When the (110) surface of V3Cr [P4/mmm] (8.2 Å film) is calculated with r2SCAN meta-GGA, the ⟨d_NN⟩ is 2.423 Å, the height difference between the highest and lowest nuclei in the film is 5.993 Å and the shortest interatomic distance d_min is 2.396 Å.
When the (10-10) surface plane of Ag6CaY2 [P6/mmm] (21.0 Å slab) is calculated with HSE06 hybrid DFT, the vacuum work function is 3.67 eV.
When HfNb4Ta4Zr3 [Cm] is calculated with PET-OMat-S (machine-learned potential), the heat of formation is 0.07 eV/atom.
We ran HSE06+D3 on Hg3AsPCl2 [P1] and found that its volumetric mass density is 6.434 g/cm^3, its ⟨d_NN⟩ is 2.396 Å, its mean interatomic distance between arsenic and its 3 nearest neighbouring atoms is 2.460 Å and its mean interatomic distance between phosphorus and its 3 nearest neighbouring atoms is 2.396 Å.
We ran HSE06 hybrid DFT on hafnium incorporated on the platinum sublattice (next to 12 Pt) in CuPt7 [Fm-3m] (substituted fraction x = 1/28) and found that its D(E) averaged from about 0.4 eV below to about 0.4 eV above E_F is 0.671 states/eV per atom.
We ran DFT (PBEsol) on PtRh2S4 [I41/amd] and found that its D(E) averaged from about 0.4 eV below to about 0.4 eV above E_F is 0.514 states/eV per atom.
When the (11-20) surface plane of As3GaIn3P [P3m1] (6.3 Å slab) is calculated with r2SCAN meta-GGA, the E_surf is 0.58 J/m2.
We ran AM05 on phosphorus incorporated on the selenium sublattice in Al2Se4Zn [I41/amd] (substituted fraction x = 1/32) and found that its calculated largest E_g near the Fermi energy is 1.407 eV and its calculated HOMO-LUMO gap is 0.000 eV. As measured, undoped Al2Se4Zn (I-4) has a band gap of 3.68 eV (single crystal, 10 K, direct, from A exciton series limit, E||c, excitonic reflection spectra).
We ran r2SCAN meta-GGA on the (10-10) surface plane of Cu3MgZn2 [P63/mmc] (10.8 Å slab) and found that its E_surf is 1.60 J/m2.
When Sn4Si3Ge5 [Cm] is calculated with r2SCAN meta-GGA, the heat of formation is 0.10 eV/atom.
We ran HSE06 hybrid DFT on the (001) surface plane of GePt4Y [Pmma] (13.7 Å slab) and found that its vacuum work function is 3.84 eV.
We ran PBEsol+SOC on the (100) surface plane of CuSb2Tb [P4/nmm] (8.6 Å slab) and found that its vacuum work function is 4.01 eV.